Computed values

Experimentally, CaC2 (C11, I4/mmm) has a formation enthalpy of -59.8 kJ/mol (298 K). Within DFT (r2SCAN), CaC2-II [C2/c] is found to have an E_f of -0.22 eV/atom.